{"formula": "AgAsS", "sg": "Pnma", "case": "ion: Ag, by: vacancy, directions: 3", "xc": "HSE06 (on a learned potential's structures, which DFT didn't relax again where its forces were small, with any size correction from that potential's own relaxations, and in HSE06's lattice)", "migration barrier for Ag by vacancies in all three directions, by HSE06 [eV]": 0.834}
{"formula": "TlSbTe2", "sg": "R-3m", "xc": "r2SCAN+rVV10", "bulk modulus [GPa]": 36}
{"formula": "(10-1)-oriented Co2Mg3Y4 surface", "sg": "P2/m", "xc": "r2SCAN+rVV10", "surface energy [J/m2]": 0.99}
{"formula": "CaRbAs", "sg": "P4/nmm", "xc": "r2SCAN meta-GGA", "density [g/cm³]": 3.17, "energy above competing phases [meV/atom]": -99, "cohesive energy [eV/atom]": 2.94}
{"formula": "(011)-oriented Sc5S3 surface", "sg": "Pnma", "xc": "r2SCAN meta-GGA", "work function [eV]": 3.21}
{"formula": "Cu2HgSiSe3S", "sg": "Cm", "xc": "r2SCAN meta-GGA", "formation energy [eV/atom]": -0.39}
{"formula": "SnIn31N32", "sg": "Pm-3m", "xc": "r2SCANh", "theoretical band gap [eV]": 0.00}
{"formula": "(010)-oriented RuNi5Sc6 surface", "sg": "Cmmm", "xc": "RPBE", "adsorption energy of H by RPBE [eV]": -0.65}
{"formula": "Cu3Ga", "sg": "Pmmn", "xc": "r2SCAN meta-GGA", "magnetic moment [μB/atom]": 0.00}
{"formula": "(021)-oriented Al5Ge surface", "sg": "Cmmm", "xc": "DFT (PBEsol)", "surface energy [J/m2]": 0.95}
{"formula": "SrMg5", "sg": "P6/mmm", "case": "(20-21) surface", "xc": "r2SCAN meta-GGA", "work function [eV]": 3.35}
{"formula": "Mo8Eu4BaCs3O32", "sg": "F222", "xc": "r2SCAN meta-GGA", "formation energy [eV/atom]": -2.57}